compound & symmetry & system & method & remark & result & experiment \\
\hline
CdZn4O5 & I4/mmm & - & MACE-MPA-0 (machine-learned potential) & - & E_f -1.33 eV atom⁻¹ & - \\
CoNi2Pb & P4/mmm, tetragonal & - & PBEsol+DMFT & - & largest long-lived d-shell local moment in the paramagnetic state 0.857 μB; largest instantaneous d-shell magnetic moment 1.546 μB; mass enhancement m*/m 2.353 & - \\
FeCoPd4Ni10 & C2/m, monoclinic & -1% uniaxial strain along [010] & PBEsol & - & d_max from Ni to its first coordination shell 2.609 Å; average transverse strain 0.357 % & - \\
YWN3 & C2/m, monoclinic & - & r²SCAN & - & V/N 14.5 Å³ per atom & - \\
LuMnRuGe2 & I-4m2, tetragonal & - & MS-PBEl & - & mean density of states in a window of roughly ±0.2 eV centred on EF 0.274 states/eV per atom; spin polarization around the Fermi energy 23.63 %; largest atomic spin magnetic moment 2.947 μB & - \\
Kr & Fm-3m, cubic & +2% biaxial strain in the (111) plane & HSE06+BSE & - & ground-state direct-exciton binding energy 2.062 eV; optical gap (lowest bright exciton) 6.555 eV; refractive index at λ = 589 nm from the Bethe–Salpeter equation 1.469 & Kr (solid, Fm-3m): exciton binding energy 1.53 eV (depends on the exciton model applied); unstrained Kr (solid, Fm-3m): refractive index 1.367 (at 589 nm, 67 K) \\
W3TaB4 & Amm2, orthorhombic & - & SCAN & - & mean density of states in a window of roughly ±0.2 eV centred on EF 0.322 states/eV per atom & - \\
IrPd & I41/amd, tetragonal & - & r²SCAN & - & V/N 14.4 Å³ per atom & - \\
TiPt2S2Se4 & P-3m1 & - & rev-vdW-DF2 & - & V/N 20.6 Å³ per atom & - \\
scrutinyite-type SnO2 & - & - & PBEsol & - & median energy of optical excitations 8.175 eV & - \\
B-Ta2O5 & C2/c & -4.5% uniaxial strain along [100], other dimensions held & HSE06 & - & calculated E_gap 4.94 eV & unstrained Ta2O5 (phase not stated): band gap 4.2 eV (300 K) \\
C10H16N2S2 & P-1, triclinic & at 1 GPa & HSE06+BSE & - & ground-state direct-exciton binding energy 1.077 eV; optical gap (lowest bright exciton) 2.855 eV & - \\
TaRhCoZn & I-4m2 & - & rSCAN & doubtful: it includes the strain energy of another functional's geometry & E_f -0.37 eV atom⁻¹ & - \\
C10H24P2O4 & C2/m, monoclinic & - & rVV10 & - & mean distance d_avg of the 3 nearest atoms from the P site 1.436 Å & - \\
Ge3H12AlN & R3m & - & GW (G0W0@HSE06) & - & calculated E_gap 7.17 eV & - \\
MnGe & P6/mmm, hexagonal & spins ferromagnetic & LDA & - & V/N 14.1 Å³ per atom & - \\